Calculated properties

crystal	space group	method	atomic volume [Å³/atom]
Sc4Au3In	R-3m	HSE06	20
AlPO3Se	P1	r²SCAN	18
Zr6CuIn	Pm-3	SCAN+rVV10	21
Ta2WN3	P-62c	HSE03+SOC	11